Calculated properties

At the r²SCAN+D3(BJ)-ATM level, neutral Va_N (5-fold site) in ScZr₆N₈ (Fm3̄m) (30-site supercell) shows a mean density of states in a window of roughly ±0.4 eV centred on E_F of 0.188 states/eV per atom.
According to DFT (PBEsol), Co₈Al₇W (Cmmm) (intermediate pair) has a mean density of states in a window of roughly ±0.4 eV centred on E_F of 0.564 states/eV per atom, a degree of spin polarisation around E_F of 27.45 %, a cell spin magnetic moment of 6.315 μ_B, a maximum site-projected spin moment of 0.545 μ_B and a pair interaction energy E_int (negative values indicate attraction) of -0.274 eV.